Calculated properties

MACE-MPA-0 (machine-learned potential) gives LuCuNiGe2 (I-4m2) an elastic constant C44 of 53.76 GPa, a Poisson's ratio (Hill average) of 0.331, a longitudinal speed of sound in a polycrystal of 4.471 km/s, a transverse speed of sound in a polycrystal of 2.246 km/s and an elastic Debye temperature of 296.9 K.